Calculated properties

CaB$_{2}$GeO$_{6}$ [R-3] by r²SCAN => formation energy -2.6 eV per atom
Ti$_{5}$Ir [P4/mmm] by PET-OMAD-S (machine-learned potential) => elastic constant C44 68.62 GPa, Poisson's ratio (Hill average) 0.339, longitudinal speed of sound in a polycrystal 4.906 km/s, transverse speed of sound in a polycrystal 2.424 km/s, elastic Debye temperature 322.6 K
InScTi$_{2}$Ag$_{2}$ [I4mm] by PBEsol => net magnetic moment 0.2 μB per atom
Gd3GaO [Pm-3m], -1.2% uniaxial strain along [001] by HSE06 (remark: not the ground state) => calculated band gap 0.0 eV
Li$_{2}$CdSiSe$_{4}$ [I-4] by vdW-DF-cx => lowest optical phonon at the zone centre (negative if imaginary) 48.15 cm⁻¹
CaPdCl$_{5}$ [C2/c] by SevenNet-0 (machine-learned potential) => formation energy -1.3 eV per atom
Tl$_{7}$Sn$_{3}$ [C2/m] by r²SCAN => lowest optical phonon at the zone centre (negative if imaginary) 17.19 cm⁻¹
CdHg2ZnS4 [Amm2] by PBEsol => calculated band gap 0.3 eV
Mg3Zn2Sn [P4/mmm] by r²SCAN => density of states within about 0.2 eV of the Fermi level 0.356 states/eV per atom
Cu$_{2}$GeTe$_{3}$ [Imm2], (010) biaxial strain, ε = +2% by r2SCAN+SOC => density of states within about 0.2 eV of the Fermi level 0.171 states/eV per atom, energy relative to the unstrained cell 6.891 meV/atom, mean in-plane stress, positive in tension 1.996 GPa
KRb3Zn2Se4 [Cm] by r2SCAN0+SOC => energy of mixing from K2ZnSe2 and Rb2ZnSe2 in the Ibam structure 2.776 meV/atom
Ba2Zn2SiPb [P-6m2], +0.75% shear strain between [1-100] and [11-20] by PET-OMat-S (machine-learned potential) => energy relative to the unstrained cell 0.101 meV/atom, shear stress 0.152 GPa
In$_{5}$Ga$_{2}$P$_{5}$As$_{2}$ [R3m], (0001) biaxial strain, ε = -1.5% by r²SCAN => lowest optical phonon at the zone centre (negative if imaginary) 30.59 cm⁻¹
TlSe-type In$_{0.5}$Ga$_{0.5}$Te, (110) biaxial strain, ε = +2% by PET-MAD-S 1.6 (machine-learned potential) => lowest optical phonon at the zone centre (negative if imaginary) -31.34 cm⁻¹
Cu$_{2}$CdSnTe$_{4}$ [I-42m], ε_[001] = +1.6%, uniaxial by LDA => lowest optical phonon at the zone centre (negative if imaginary) 45.65 cm⁻¹
ordered ZrSi$_{0.75}$Ge$_{0.25}$Te$_{0.5}$Se$_{0.5}$ [Fmm2] by SG4 (remark: doubtful: it relaxed to a cell whose proportions differ from the given one's by over 8%) => formation energy -1.1 eV per atom